Calculated properties

At the HSE06 level, Na2MoCl4F2 (space group C2/m, no. 12) shows a theoretical band gap of 1.4 eV.